DFT results

Formula; System; Functional; Remark; Result
grain-boundary diffusion of O along the (10-13)[1-210] symmetric tilt boundary of hcp Ru; -; r2SCAN; this method missed its lab check; "activation energy including any defect formation (along [1-210]) 0.60 eV; activation energy including any defect formation (along [30-3-2]) 2.05 eV; activation energy in the easiest direction minus the bulk's -0.53 eV; activation energy in the easiest direction minus the bulk's, plus the segregation energy -1.61 eV"
gas-phase ion-pair formation e⁻ + AlEt3 → AlEt2⁺ + C2H5⁻ + e⁻; -; PBE0-D3(BJ)//ωB97X-D3(BJ); not checked against measurements; thermochemical threshold energy at 0 K 9.55 eV
pristine β-Si3N4(0001); Al atom (bonded to 2 C and Cl, and to N of the surface) of intact adsorbed AlMe2Cl, coverage 0.67 per nm²; HSE06 ΔSCF on r2SCAN+rVV10 geometries; "not checked against measurements; the surface is metastable, as it has a lower form; at best metastable, as a reacted form is lower"; core-level Al 2p3/2 binding-energy shift (relative to Al bonded to 2 C and Cl in gaseous AlMe2Cl) 0.60 eV
ClF3 adsorbed on amorphous Al2O3 with 7.2 F per nm²; coverage 0.90 per nm², intact; RPBE-D3//r2SCAN+rVV10; "not checked against measurements; partly dissociated, with a bond stretched by over 18%; one small patch, and a learned potential made the glass; the surface is metastable, as it has a lower form; a bond of the surface opens"; adsorption energy (negative if bound) -1.19 eV